With PET-OMat-S (machine-learned potential), we obtain for tetragonal Ba4Hf3O10 (I4/mmm, tetragonal) (shear strain of +0.75% between the [100] and [001] directions) a min. optical phonon freq. at Γ (imag. as negative) of 51.57 cm⁻¹. Calculations on trigonal ScGaWO6 (P-31c, trigonal) with MACE-MPA-0+D3(BJ) (machine-learned potential) yield a min. optical phonon freq. at Γ (imag. as negative) of 71.62 cm⁻¹. With PET-OMat-S (machine-learned potential), we obtain for tetragonal AgIn5S4Se4 (P-42m, tetragonal) a min. optical phonon freq. at Γ (imag. as negative) of 32.37 cm⁻¹, an average κL at 300 K of 1.660 W/m·K, a κL perpendicular to c at 300 K of 2.004 W/m·K, a c-axis lattice thermal conductivity at 300 K of 0.970 W/m·K and an isotopically pure lattice thermal conductivity κ_pure at 300 K, averaged over x, y and z of 1.668 W/m·K. With MACE-MPA-0 (machine-learned potential), we obtain for rhombohedral BaAu2Ni (R-3m, rhombohedral) a min. optical phonon freq. at Γ (imag. as negative) of 55.45 cm⁻¹. Calculations on tetragonal TaVMoRu (P4mm, tetragonal) (biaxially strained by +1.5% in the (100) plane) with HSE06 yield a min. optical phonon freq. at Γ (imag. as negative) of 127.0 cm⁻¹. With r2SCAN, we obtain for rhombohedral Hg5S2Se2Te (R3m, rhombohedral) a min. optical phonon freq. at Γ (imag. as negative) of 13.65 cm⁻¹. Calculations on rhombohedral Al3PO7 (R3m, rhombohedral) with PET-OMat-S (machine-learned potential) yield a min. optical phonon freq. at Γ (imag. as negative) of 71.86 cm⁻¹, an average κL at 300 K of 11.76 W/m·K, a κL perpendicular to c at 300 K of 12.01 W/m·K, a c-axis lattice thermal conductivity at 300 K of 11.26 W/m·K and an isotopically pure lattice thermal conductivity κ_pure at 300 K, averaged over x, y and z of 11.77 W/m·K. With PBEsol, we obtain for tetragonal Sc2Zr2Cu (I4/mmm, tetragonal) a min. optical phonon freq. at Γ (imag. as negative) of 80.01 cm⁻¹, a phonon-induced electrical resistivity parallel to the basal plane at 300 K of 70.50 μΩ·cm, a phonon-limited electrical resistivity ρc at 300 K of 118.7 μΩ·cm, a total EPC strength λ of 1.024 and an electronic mean free path ℓ at 300 K of 1.626 nm. Calculations on orthorhombic CsSnH (Ama2, orthorhombic) (shear strain of +1.5% between the [010] and [100] directions) with PET-MAD-S 1.6 (machine-learned potential) yield a min. optical phonon freq. at Γ (imag. as negative) of 32.76 cm⁻¹. With r2SCAN, we obtain for trigonal Lu2SSeH2 (P-3m1, trigonal) a min. optical phonon freq. at Γ (imag. as negative) of 89.73 cm⁻¹, an ε∞ (isotropic average) of 7.648, a n_avg (long-wavelength limit, mean over directions) of 2.765 and a linear birefringence (e-ray index minus o-ray index) of -0.045. With MACE-MPA-0 (machine-learned potential), we obtain for TaGe2 (P6222) (+2.25% shear strain between [0001] and [1-100]) a min. optical phonon freq. at Γ (imag. as negative) of 103.5 cm⁻¹. With CHGNet 0.3.0 (machine-learned potential), we obtain for NbMoPd (P4/nmm) (+2% biaxial strain in the (001) plane) a min. optical phonon freq. at Γ (imag. as negative) of 60.29 cm⁻¹. Calculations on orthorhombic HfTaNbC2 (Imm2, orthorhombic) with PBEsol yield a min. optical phonon freq. at Γ (imag. as negative) of 125.7 cm⁻¹. With r2SCAN, we obtain for trigonal ZnS (P3m1, trigonal) (biaxially strained by +1% in the (11-20) plane) a min. optical phonon freq. at Γ (imag. as negative) of 27.78 cm⁻¹, an ε∞ (isotropic average) of 5.424 and a n_avg (long-wavelength limit, mean over directions) of 2.329. When unstrained ZnS (phase not stated) is measured, the electronic permittivity is 5.2. When unstrained ZnS (zincblende, F-43m) is measured, the refractive index is 2.4 (300 K). Calculations on cubic CdSc3N (Pm-3m, cubic) (in the unit cell of MgSc3N) with r2SCAN yield a min. optical phonon freq. at Γ (imag. as negative) of 130.7 cm⁻¹. Calculations on orthorhombic Ir2Pt (Immm, orthorhombic) (in the unit cell of Ir2Ni) with PBEsol yield a min. optical phonon freq. at Γ (imag. as negative) of 145.8 cm⁻¹, a total EPC strength λ of 0.333 and an electronic mean free path ℓ at 300 K of 9.924 nm. Calculations on B20 RuSi (biaxially strained by -1% in the (111) plane) with GAM yield a min. optical phonon freq. at Γ (imag. as negative) of 184.7 cm⁻¹. With PET-OMAD-S (machine-learned potential), we obtain for β1-Ni3Si (uniaxial strain ε = -1% along [110]) a min. optical phonon freq. at Γ (imag. as negative) of 205.3 cm⁻¹. Calculations on monoclinic Na2TlInCl4 (P2/m, monoclinic) with MACE-MPA-0 (machine-learned potential) yield a min. optical phonon freq. at Γ (imag. as negative) of 18.83 cm⁻¹. Calculations on rhombohedral MgSiO3 (R32, rhombohedral) (at a pressure of 8 GPa) with r2SCAN yield a min. optical phonon freq. at Γ (imag. as negative) of 249.7 cm⁻¹, an average κL at 300 K of 25.09 W/m·K, a κL perpendicular to c at 300 K of 22.57 W/m·K, a c-axis lattice thermal conductivity at 300 K of 30.15 W/m·K and an isotopically pure lattice thermal conductivity κ_pure at 300 K, averaged over x, y and z of 25.46 W/m·K. In experiments on MgSiO3 (enstatite, Pbca) at ambient pressure, the thermal conductivity is 4.34 W/(m K) (293 K). With WC, we obtain for tetragonal CuAlSe2 (P4_2/m, tetragonal) a min. optical phonon freq. at Γ (imag. as negative) of 35.71 cm⁻¹. Calculations on Mg5ZnS2Te4 (P3m1) (+2.4% biaxial strain in the (0001) plane, other dimensions held) with PBEsol yield a min. optical phonon freq. at Γ (imag. as negative) of 24.10 cm⁻¹. Calculations on Pd8TeS (P-4) (-1.6% biaxial strain in the (001) plane) with PBEsol yield a min. optical phonon freq. at Γ (imag. as negative) of 63.19 cm⁻¹. With LDA, we obtain for rhombohedral ZrS2 (R-3m, rhombohedral) a min. optical phonon freq. at Γ (imag. as negative) of 27.17 cm⁻¹.